DFT results

Within r²SCAN+rVV10//rev-vdW-DF2, CH3C(CH)C(CH2)CH3* + O* → CH3C(C)C(CH2)CH3* + OH* on Ru(10-15) (remark: the same calculation in rev-vdW-DF2 missed its lab check) is found to have an E_act vs. separately adsorbed reactants of 1.19 eV.